rhombohedral Ti₂IrN (space group R-3m) was studied in DFT-r2SCAN, where its interband ε2 (0.5 eV) equals 36, its interband ε2 (0.75 eV) equals 43, its interband ε2 (1 eV) equals 28, its interband ε2 (1.25 eV) equals 28, its interband ε2 (1.5 eV) equals 37 and its interband ε2 (2 eV) equals 25.
Within DFT-r2SCAN, monoclinic Ag₆AtCl₅ (space group C2/m) is found to have a mean electron mass of 0.24 m_e.
Within DFT-r2SCAN, Tl2Ca4O6(CO3) (space group Imm2) is found to have a mean electron mass of 0.60 m_e.
Within DFT-r2SCAN, hexagonal RbGa(HPO₃)₂ (space group P6₃mc) is found to have an energy of formation of -1.94 eV/atom.